* Sr4MgAg [P4/mmm]: r²SCAN density 3.303 g/cm³, nearest-neighbor distance averaged over all atoms 3.513 angstrom, a 4.041 angstrom, c-axis length 14.86 angstrom, d_avg (Sr site to first-shell neighbours) 3.861 angstrom
* BaGeS2 [Pm]: r²SCAN atomic volume 26 A^3/atom
* YNbO4 (yttrium orthoniobate) [P2/c]: r²SCAN+D3(BJ)-ATM (remark: without LO-TO splitting) highest-frequency Γ mode without LO–TO splitting 808 cm^-1; vs experiment: YNbO4 (M fergusonite (monoclinic), C2/c): highest zone-centre phonon 832 cm⁻¹ (Raman-active modes only, Raman spectroscopy)
* AgSbSe [C2/m], cell parameters taken from AgSbTe: GGA-PBEsol (remark: doubtful: a control may not isolate what it is meant to, or may not be quite as described) lowest optical-branch frequency at the BZ center (negative for an imaginary mode) 22.41 cm^-1